Computed values

formula & symmetry & system & method & birefringence at 10600 nm & shortest phase-matched harmonic [nm] \\
\hline
tetragonal Li2ZnSiTe4 & #121 & wavelength: 10600 & crystal optics for second-harmonic generation (r²SCAN's bands, shifted to HSE06's gap) & 0.151 & 731 \\